Calculated properties

DFT (PBEsol) predicts that NbTaP<sub>2</sub> (space group Pmm2) has a V/N of 16 A^3/atom.
In experiments on Si (phase not stated), the smallest direct gap is 3.4 eV (4 K). GW (G0W0 from LDA) predicts that hexagonal diamond Si (space group P63/mmc) has a theoretical lowest direct bandgap of 1.603 eV.
DFT (PBE) predicts that Re<sub>9</sub>Cr<sub>2</sub>VB<sub>4</sub> (space group Amm2) has a V/N of 12 A^3/atom.
DFT (PBEsol) predicts that NiCoNa<sub>2</sub>O<sub>4</sub> (space group P-3m1) has a magnetization M of 0.1 μB/atom.
r2SCAN meta-GGA predicts that VTaCN (space group P31m) (uniaxial [11-20] strain of -0.75%) has a V/N of 10 A^3/atom.
PBE+D3+SOC predicts that Hg<sub>2</sub>BaAs<sub>2</sub> (space group I4/mmm) (uniaxial [110] strain of +2.4%) has a theoretical bandgap of 0.0 eV.
PBE0@PBE predicts that Hf<sub>3</sub>GeO<sub>8</sub> (space group P2/m) (at p = 3 GPa) has a theoretical bandgap of 5.0 eV.
r2SCAN meta-GGA gives LaCa<sub>2</sub>CP (space group P4mm) (-0.75% equibiaxial strain in (001)) a lattice parameter a of 4.580 angstrom, a c-axis lattice parameter of 6.063 angstrom, a crystallographic density D<sub>x</sub> of 3.421 g/cm³, an average nearest-neighbor distance ⟨d<sub>NN</sub>⟩ of 2.481 angstrom, a shortest La–neighbor distance in the first coordination shell of 2.247 angstrom and a longest La bond length in the first coordination shell of 2.247 angstrom.